First-principles data

When M-YNbO₄ is calculated with r2SCAN meta-GGA, the ΔH_f is -3.46 eV/atom.
When Cu2CdSiSe3S (Cm) is calculated with HSE06 hybrid DFT, the clamped-ion dielectric permittivity ε(∞) is 6.75, the wavenumber of the lowest optical phonon at the Γ point is 52 cm-1 and the highest Γ-point phonon frequency including LO–TO splitting is 500 cm-1.